Compound	Case	Method	Remark	Isotropic ²⁹Si hyperfine coupling a [MHz]	Axial ²⁹Si hyperfine coupling b (A∥ = a + 2b) [MHz]
c-Si	substitutional Zn atom complexed with a substitutional As atom (ZnSi–AsSi), charge +1, spin 1, about C3v symmetry, nucleus: Si with 4 Si at 2.36 to 2.37 Å, 5.94 Å from the atom with the most spin, mean of 6 alike	hybrid DFT (HSE06)	the ground state is unsure; probably depends on the cell's size; the isotropic part lacks core polarization	-3.92	-2.39